UMgK<sub>2</sub>S<sub>4</sub> (P2/m); r2SCAN+rVV10; effective density of states in the valence band at 300 K 1.4e+20 per cm³; ΔE to next VB (same spin) 0.46 eV; absolute energy difference between the majority- and minority-spin VBMs 1.77 eV
CsK2Au3 (P4/mmm); r2SCAN; minimum K–Au interatomic distance 3.38 Å; minimum Cs–Au interatomic distance 3.69 Å
In<sub>5</sub>MgSr<sub>6</sub> (Immm); r2SCAN; B<sub>0</sub> 29 GPa
Ba2Au3Ga4Sb (P-4m2); r2SCAN; number of electrons in occupied 4p states per Ga atom 2.4; band center ε_4p − E<sub>F</sub> of occupied Ga states -3.01 eV; number of electrons in occupied 5s states per Sb atom 1.6; band center ε_5s − E<sub>F</sub> of occupied Sb states -9.51 eV; number of electrons in occupied 5p states per Sb atom 3.5; band center ε_5p − E<sub>F</sub> of occupied Sb states -3.65 eV
Nb<sub>3</sub>SeBr<sub>6</sub>Cl (P3m1); r2SCAN+rVV10 shifted to the HSE06 gap; long-wavelength refractive index 2.65; electronic part of the relative permittivity (ε<sub>el</sub>) 7.01; real part of the complex refractive index at 589 nm 2.65; long-wavelength birefringence 0.331; birefringence (λ = 589 nm) 0.546; direct-transition absorption onset at α = 1 × 10⁴ cm⁻¹ 1.56 eV
Sc<sub>8</sub>PTe<sub>4</sub>Se<sub>3</sub> (R-3m); r2SCAN; elastic shear modulus 43.8 GPa; modulus of elasticity in tension 110 GPa; Poisson's coefficient ν 0.26; ρ<sub>calc</sub> 5.21 g/cm3; modulus of hydrostatic compression 76.7 GPa; elastic anisotropy index Aᵁ 0.85
Au<sub>4</sub>Pd<sub>4</sub>Ba<sub>3</sub> (I-43m); r2SCAN; number of electrons in occupied 5p states per Ba atom 6.0; band center ε_5p − E<sub>F</sub> of occupied Ba states -13.87 eV; number of electrons in occupied 4d states per Pd atom 9.5; band center ε_4d − E<sub>F</sub> of occupied Pd states -2.21 eV; number of electrons in occupied 5d states per Au atom 9.8; band center ε_5d − E<sub>F</sub> of occupied Au states -4.02 eV
Ag2Cr3TaS8 (P1); r2SCAN; energy above the convex hull 8 meV/atom; atomisation energy per atom 4.29 eV atom⁻¹; ρ<sub>calc</sub> 4.58 g/cm3; formation enthalpy with spin-orbit coupling -0.880 eV atom⁻¹
Zr<sub>4</sub>Mg (I4/m); r2SCAN; mean Bader atomic volume of magnesium 7.3 Å³; mean Bader atomic volume of zirconium 26.7 Å³
C<sub>15</sub>H<sub>12</sub>BrClN<sub>2</sub>O<sub>3</sub> (Cc); r2SCAN+rVV10; minimum C–Cl interatomic distance 1.74 Å; minimum C–Br interatomic distance 1.89 Å
LaPd2ZnGa (I-4m2); r2SCAN; EFG V<sub>zz</sub> (Ga) -2.82 ×10²¹ V/m²; (V<sub>xx</sub> − V<sub>yy</sub>)/V<sub>zz</sub> at the Ga site 0.00; abs(C<sub>Q</sub>) for Ga 11.7 MHz; Ga NQR frequency ν<sub>NQR</sub> (highest line) 5.83 MHz
Ga<sub>5</sub>CuPtLa (Imm2); r2SCAN; R at λ = 450 nm 61 %; R at λ = 550 nm 61 %; R at λ = 633 nm 61 %; R at λ = 650 nm 61 %
ZnIrTiSc (F-43m); r2SCAN; B<sub>0</sub> 148 GPa
ScOF (Pbca); r2SCAN shifted to the HSE06 gap; refractive index n along [100] at λ = 589 nm 1.85; refractive index along the b axis at 589 nm 1.83; index of refraction for c-polarized light (589 nm) 1.88
PaNF (R-3m); r2SCAN shifted to the HSE06 gap; long-wavelength refractive index 4.56; electronic part of the relative permittivity (ε<sub>el</sub>) 20.8; real part of the complex refractive index at 589 nm 1.37; long-wavelength birefringence 1.570; birefringence (λ = 589 nm) 0.640; direct-transition absorption onset at α = 1 × 10⁴ cm⁻¹ 0.65 eV
YbCa<sub>2</sub>Sb<sub>2</sub> (P-3m1); r2SCAN+rVV10; calculated smallest direct band-gap energy E<sub>g</sub>,dir 0.25 eV; calculated energy gap including spin-orbit interaction 0.00 eV